With r²SCAN, we obtain for CuIn2AsTe2 (space group I-4m2) (remark: doubtful: the gap is so narrow that the bands may be crossed or inverted) a calculated energy gap of 0.1 eV.
With HSE, we obtain for phosphorus-site tin in CaAuP (space group P63/mmc) (sublattice concentration 1/8) (remark: doubtful) a total spin magnetic moment of the cell of 0.000 μ_B and a largest local magnetic moment (spin contribution) of 0.000 μ_B.
Calculations on Pb6SnSe7 (space group C2/m) with r²SCAN yield a cell parameter a of 7.539 angstrom, a b lattice parameter of 4.352 angstrom and a unit cell dimension c of 25.01 angstrom.
Calculations on yttrium-site hafnium in YNi3Zn2 (space group Cmmm) (sublattice concentration 1/6) with r2SCAN+SOC yield a ΔE_sub of 0.6 eV.
Calculations on a MgZr6Bi2(10-10) slab (space group P-62m) (d_slab = 20.2 Å) with HSE (remark: doubtful: it includes the strain energy of another functional's geometry) yield a specific surface energy of 1.5 J m-2.
Calculations on the (11-20) surface of Zr2TiVN4 (space group R3m) (6.2 Å film) with HSE03 yield a calculated energy gap of 0.0 eV.
Calculations on a neutral Br interstitial in Tl2InBiBr6 (space group R3) (30-atom cell) with r²SCAN (remark: doubtful: a missing or small moment may come from starting with too little spin, or none) yield a calculated largest energy gap near the Fermi level of 1.240 eV and a calculated energy gap between occupied and unoccupied states of 0.000 eV.
Calculations on a Hf5N4(101) slab (space group I4/m) (d_slab = 11.5 Å) with LDA (remark: doubtful: it includes the strain energy of another functional's geometry) yield a specific surface energy of 2.6 J m-2.
With HSE, we obtain for arsenic-site bismuth in La2Pt3As (space group Fmmm) (sublattice concentration 1/6) a ΔE_sub of 1.5 eV.
With GGA-PBEsol, we obtain for Pt6NbAl8 (space group Cm) (middle pair) an electronic density of states near the Fermi level (within about 0.4 eV) of 0.311 states/eV per atom and a defect–defect interaction energy (negative if attractive) of -0.799 eV.
With BLYP, we obtain for a thin (110)-oriented layer of Ti3W2Zn (~9 Å thick, outermost Ti replaced by V) (remark: doubtful) a largest local magnetic moment (spin contribution) of 0.451 μ_B.
Calculations on silicon-site palladium in Hf2Si (space group I4/mcm) (Pd doping level: 25%) with r²SCAN yield an electronic density of states near the Fermi level (within about 0.4 eV) of 0.648 states/eV per atom.
Calculations on zinc-site aluminum in Y2Rh2Zn (space group Immm) (Al doping level: 25%) with GGA-PBEsol yield an electronic density of states near the Fermi level (within about 0.4 eV) of 0.539 states/eV per atom.
With GW (G0W0@r2SCAN), we obtain for H substituting for O (site 1 of 3) in SO3 (space group P21/c) (1 in 24) a calculated energy gap between occupied and unoccupied states of 4.508 eV.
With LDA, we obtain for zinc-site indium (site 3 of 4) in ordered Cd0.5Zn0.5Te (space group Cm) (sublattice concentration 1/12) a calculated energy gap between occupied and unoccupied states of 0.000 eV.
With GGA-PBEsol, we obtain for NbFe4Rh (space group F-43m) an electronic density of states near the Fermi level (within about 0.4 eV) of 1.158 states/eV per atom, a spin polarisation in the vicinity of the Fermi level of -1.90 % and a largest local magnetic moment (spin contribution) of 1.675 μ_B.
Calculations on a CsLiTlBi(11-20) slab (space group R3m) (d_slab = 9.8 Å) with LDA yield a calculated direct gap Eg,dir of 0.460 eV.
With r2SCAN+SOC, we obtain for a neutral calcium antisite on the gold site in CaAuAl (space group Pnma) (24-atom cell, chemical potentials of the pure elements) (remark: doubtful: it includes the strain energy of another functional's geometry) a defect formation enthalpy ΔHf of 3.7 eV.
With HSE, we obtain for the (11-20) surface of SrPt2Si (space group P6222) (7.2 Å film) (remark: doubtful: it includes the strain energy of another functional's geometry) a specific surface energy of 1.4 J m-2.
With HSE12s, we obtain for a Pt4CuSn(100) slab (space group C2/m) (d_slab = 8.8 Å) (remark: doubtful: it includes the strain energy of another functional's geometry) a specific surface energy of 1.4 J m-2.
Calculations on antimony-site tin in CsRbCd2Sb2 (space group P-3m1) (sublattice concentration 1/8) with LDA (remark: doubtful: it includes the strain energy of another functional's geometry) yield a ΔE_sub of 1.1 eV.
Calculations on Ca2RhAl3 (space group R-3m) with HISS yield an electronic density of states near the Fermi level (within about 0.4 eV) of 0.379 states/eV per atom.
With r²SCAN, we obtain for a Pd2Au3Sn2(010) slab (space group C2/m) (d_slab = 8.7 Å) (remark: doubtful) an electronic density of states near the Fermi level (within about 0.2 eV) of 0.346 states/eV per atom.
Calculations on a neutral germanium vacancy in Cs2Hg3Ge2S8 (space group P-1) (30-atom cell, chemical potentials of the pure elements) with AM05 (remark: doubtful: it includes the strain energy of another functional's geometry) yield a defect formation enthalpy ΔHf of 2.5 eV.